Computed values

TiWCr₂N₂ (P4mm)
functional: OFR2
density of states within about 0.2 eV of the Fermi level: 0.428 states/eV per atom

CaCoMnGe2 (I-4m2)
functional: PBEsol+DMFT
largest lasting moment of a d shell in the paramagnet: 2.293 μB
largest instantaneous moment of a d shell: 2.806 μB